{"formula": "the aqueous oxidation of the Cd-S bond of Cd(OH)(H2O)2-SH (a cluster model of CdS) by H2O2", "case": "3 further explicit waters, etchant at 1 mol/L, multistep oxidation", "xc": "ωB97M-V/SMD//B3LYP-D4", "remark": "this method missed its lab check; includes the metal's uptake of water; the metal may hold too few waters", "free energy of the pre-reaction complex with respect to the isolated reactants at 25 °C [kJ/mol]": -2.6, "Gibbs energy of the first transition state relative to the separated reactants (Cd-O forms and Cd-O breaks, 25 °C) [kJ/mol]": 17.4, "relative free energy of the pre-cleavage intermediate carrying a new non-aqua ligand on the metal (25 °C, sum of isolated reactants set to zero) [kJ/mol]": -3.7, "relative Gibbs energy of the post-reaction complex (25 °C, separated reactants as zero) [kJ/mol]": -149.1}
{"formula": "breaking of the Zr-O bond in a cluster model of ZrO2, Zr(OH)2F-OZr(OH)3, on reaction with OH⁻ in the aqueous phase", "case": "3 additional explicit water molecules, 1 M etchant, hydrolysis", "xc": "PBE0-D3(BJ)/SMD//B3LYP-D4", "remark": "this method missed its lab check; includes the metal's uptake of water; the metal may hold too few waters; forms with a further bridge, which can be much lower, were left out", "free energy of the pre-reaction complex with respect to the isolated reactants at 25 °C [kJ/mol]": -97.4, "G(TS) − ΣG(isolated reactants) for Zr–O bond cleavage at 25 °C [kJ/mol]": -52.1}
{"formula": "breaking of the Si-Ge bond in a cluster model of SiGe, Si(GeH3)(SiH3)(OH)-GeH3, on reaction with HF2⁻ in the aqueous phase", "case": "3 additional explicit H₂O, etchant at 1 mol L⁻¹, associative reaction path", "xc": "PBE0-D3(BJ)/SMD//B3LYP-D4", "remark": "this method missed its lab check", "free energy of the pre-reaction complex with respect to the isolated reactants at 25 °C [kJ/mol]": 17.2, "ΔG‡(TS1) relative to separated reactants (Si–F formation + 2 H transfers, 25 °C) [kJ/mol]": 60.8, "relative Gibbs energy of intermediate 1 (adduct, 25 °C, separated reactants = 0) [kJ/mol]": 42.0, "ΔG(IM2) relative to isolated reactants (bond cleaved, new group on central atom, T = 25 °C) [kJ/mol]": 49.3, "relative Gibbs energy of the post-reaction complex (25 °C, separated reactants as zero) [kJ/mol]": -47.7}
{"formula": "the aqueous oxidation of the Si-Si bond of Si(SiH3)2(OH)-SiH3 (a cluster model of silicon) by H2O2", "case": "4 further explicit waters, etchant at 1 mol/L, multistep oxidation", "xc": "PBE0-D3(BJ)/SMD//B3LYP-D4", "remark": "this method missed its lab check", "free energy of the pre-reaction complex with respect to the isolated reactants at 25 °C [kJ/mol]": 12.9, "ΔGIM relative to the sum of the isolated reactants (adduct intermediate, T = 25 °C) [kJ/mol]": 74.7, "TS2 free energy relative to the sum of the isolated reactants (Si-O forms as Si-Si and O-O break with H transfer, T = 25 °C) [kJ/mol]": 80.7, "relative Gibbs energy of the post-reaction complex (25 °C, separated reactants as zero) [kJ/mol]": -476.2}
{"formula": "acid hydrolysis of the Mo–O bond in the MoO3 cluster model MoO2(OH)-OMoO2OH by aqueous H3O⁺", "case": "6 additional explicit water molecules, 1 M etchant, hydrolysis", "xc": "LC-ωPBE-D3(BJ)/SMD//B3LYP-D4", "remark": "this method missed its lab check; includes the metal's uptake of water; the metal may hold too few waters; forms with a further bridge, which can be much lower, were left out", "free energy of the pre-reaction complex with respect to the isolated reactants at 25 °C [kJ/mol]": -3.5, "G(TS) − ΣG(isolated reactants) for Mo–O bond cleavage at 25 °C [kJ/mol]": 33.0, "relative Gibbs energy of the post-reaction complex (25 °C, separated reactants as zero) [kJ/mol]": 24.6}
{"formula": "water-induced In–As bond scission in aqueous In(OH)2(H2O)-AsH2 (a molecular model of InAs)", "case": "no extra explicit H2O, [etchant] = 1 M, hydrolytic pathway", "xc": "ωB97M-V/C-PCM//B3LYP-D4", "remark": "this method missed its lab check; includes the metal's uptake of water; the metal may hold too few waters", "free energy of the pre-reaction complex with respect to the isolated reactants at 25 °C [kJ/mol]": -1.5, "ΔG‡(TS1) vs. separated reactants, 2 H transfers, 25 °C [kJ/mol]": 124.5, "Gibbs free energy of the intermediate (bond intact, no new ligand other than water on the metal) relative to the separated reactants at 25 °C [kJ/mol]": 64.3, "relative Gibbs energy of the post-reaction complex (25 °C, separated reactants as zero) [kJ/mol]": 81.9}
{"formula": "aqueous cleavage of the Si-O bond of Si(OSi(OH)3)2(OH)-OSi(OH)3 (a cluster model of SiO2) by water (helped by H3PO4)", "case": "3 additional explicit H₂O, etchant at 1 mol L⁻¹, associative reaction path", "xc": "ωB97M-V/SMD//B3LYP-D4", "remark": "this method missed its lab check", "free energy of the pre-reaction complex with respect to the isolated reactants at 25 °C [kJ/mol]": 7.0, "G_rel of the 1st TS (forming Si–O bond, 25 °C, zero at separated reactants) [kJ/mol]": 61.4, "relative Gibbs energy of intermediate 1 (adduct, 25 °C, separated reactants = 0) [kJ/mol]": 60.0, "relative free energy at 25 °C of the adduct formed as the second intermediate, with the sum of the isolated reactants set to zero [kJ/mol]": 68.4, "TS3 free energy vs. free reactants (Si-O bond rupture, 25 °C) [kJ/mol]": 80.6, "relative Gibbs energy of the post-reaction complex (25 °C, separated reactants as zero) [kJ/mol]": 28.7}
{"formula": "the aqueous oxidation of the Si-H bond of Si(SiH3)(OH)2-H (a cluster model of silicon) by H2O2 with HF", "case": "3 further explicit waters, etchant at 1 mol/L, its parts already together, multistep oxidation", "xc": "ωB97M-V/C-PCM//B3LYP-D4", "remark": "this method missed its lab check", "free energy of the pre-reaction complex with respect to the isolated reactants at 25 °C [kJ/mol]": 21.6, "ΔG‡(TS1) relative to separated reactants (Si–O formation + 2 H transfers, 25 °C) [kJ/mol]": 72.0, "ΔGIM relative to the sum of the isolated reactants (adduct intermediate, T = 25 °C) [kJ/mol]": 67.6, "relative Gibbs energy of the post-reaction complex (25 °C, separated reactants as zero) [kJ/mol]": -463.3}